First-principles data

## monoclinic ZrO2 [P21/c], H on O's site, threefold O site, charge -1
hybrid DFT (HSE06) results
nearest-neighbor H–O distance: 2.45 angstrom
spring constant for stretching between hydrogen and the closest oxygen atom: 1.5 eV/Å²
separation of hydrogen from its 2nd nearest neighbouring oxygen atom: 2.59 angstrom
bond-stretching force constant between hydrogen and its 2nd closest oxygen atom: 1.1 eV/Å²
H–O distance (3rd nearest O atom): 2.59 angstrom
H–O stretching force constant for the 3rd nearest O atom: 0.8 eV/Å²